Crystal	Space group	System	Theory	Remark	Result
rhombohedral BaTiO3	-	Ta at an interstitial site	r²SCAN with HSE06 band edges	a lower state may be missing; the guest may have taken a host atom's site; a further charge may be stable	most positive stable charge 5 e
ordered Ga0.5Al0.5Sb	No. 115	Al-site Ir, chemically ordered alloy	DD-RSH-CAM	a lower state may be missing	most positive stable charge 1 e
C-type La2O3	-	La-site Pb, at the 8a Wyckoff position with 6 O nearest neighbours, average distance 2.45 Å	DFT-HSE06	this method missed its lab check	most positive stable charge 1 e; lowest value of q among the stable charge states -3 e
rhombohedral perovskite LaAlO3	-	Al-site Ta	DFT-HSE06	-	most positive stable charge 2 e; lowest value of q among the stable charge states 0.00 e
2H-MoSe2	-	Mo-site Ba	r²SCAN+rVV10 with HSE06 band edges	a further charge may be stable	most positive stable charge 1 e; lowest value of q among the stable charge states -2 e
normal spinel MgAl2O4	-	Mg-site Ir	DFT-HSE06	a further charge may be stable	most positive stable charge 3 e; lowest value of q among the stable charge states -3 e
c-BP	-	B-site Sc	DFT-HSE06	a charge may not be stable	most positive stable charge 2 e
ordered Hf0.5Zr0.5O2	No. 65	O-site As, site 4g, first coordination shell of 1 Hf and 2 Zr, d_avg = 2.10 Å	r²SCAN with HSE06 band edges	a charge may not be stable; the carriers may be the host's own; this method missed its lab check	most positive stable charge 7 e
tetragonal GeO2	-	Ge-site La	DFT-HSE06	a further charge may be stable; not checked against measurements	most positive stable charge 0.00 e; lowest value of q among the stable charge states -1 e
Al8SbAs7	F-43m	Ir on Al's site, an ordered alloy, on the 16e site with 3 As + 1 Sb neighbours at a mean 2.49 Å	DFT-HSE06	a charge may not be stable	most positive stable charge 2 e
BN	No. 216	B-site K	r²SCAN with HSE06 band edges	-	most positive stable charge 2 e; lowest value of q among the stable charge states -2 e
ordered Mg0.125Zn0.875Se	No. 216	Zn-site B, ordered alloy, 24g site, 4 Se neighbours at a mean 2.46 Å	DD-RSH-CAM	a charge may not be stable; a further charge may be stable; this method missed its lab check	most positive stable charge 1 e; lowest value of q among the stable charge states -1 e